1. monoclinic Au6Si2O7 (space group C2/m, #12): DFT (r2SCAN) electronic density of states near the Fermi level (within about 0.4 eV) 0.110 states/eV per atom
2. cubic Sr2LuFeO6 (space group Fm-3m, #225): mBJ (remark: not the ground state) maximum local spin moment 2.433 μB